DFT results

When atomic Cl adsorbed on bare anatase TiO2(101) (θ = 0.86 nm⁻²) is calculated with r²SCAN+rVV10, the adsorbate charge state from Bader charge analysis (net charge, electron gain negative) is -0.23 e, the shift in the local vacuum level above the surface upon adsorption is 0.15 eV and the size of the Hirshfeld-partitioned spin moment on the adsorbed species is 0.61 Bohr magnetons.